First-principles data

MVS predicts that Ti2VNi3 (R-3m) (on the lattice of Zr2VNi3) has a density of states within about 0.2 eV of the Fermi energy of 1.374 states/eV per atom. PBEsol+U gives spinel Ni$_{2}$GeO$_{4}$ (+3% uniaxial strain along [110]) a magnetic moment per atom of 0.57 μB per atom. rev-vdW-DF2 gives Ge$_{3}$Bi$_{2}$Se$_{6}$ (R3m, #160) (at 2 GPa) a density of states within about 0.4 eV of the Fermi energy of 0.220 states/eV per atom. MS-PBEl predicts that Hf$_{2}$C$_{3}$ (Cmcm, #63) has a density of states within about 0.2 eV of the Fermi energy of 0.141 states/eV per atom.